H interstitial near the amorphous ZrO₂/amorphous Al₂O₃ interface, 0.3 Å from interface 2 in a-Al₂O₃, bonded to 1 O for q = +1 and to 2 Zr for q = -1 by DFT-HSE06 (remark: one site in one model; this method missed its lab check) → (+1/-1) charge transition level above the a-ZrO₂ VBM 3.56 eV, trap depth below the conduction band of amorphous ZrO₂, +1/-1 transition 1.50 eV, (+1/-1) charge transition level above the a-Al₂O₃ VBM 3.18 eV, trap depth below the conduction band of amorphous Al₂O₃, +1/-1 transition 2.26 eV